First-principles data

formula & space group & case & functional & calculated VBM–CBM gap [eV] & experimental value \\
\hline
β-tungsten & - & - & HSE & 0.00 & band gap = 0 eV (β, a metal, no gap) \\
Ba3BiAs4 & Immm & +2.25% uniaxial strain along [001], other dimensions held & HSE & 0.00 & - \\
Y$_3$Au$_4$As$_4$ & Immm, #71 & - & HISS & 0.00 & - \\
TaNbWMo & F$\bar{4}$3m, #216 & +2.25% uniaxial strain along [001] & HSE & 0.00 & - \\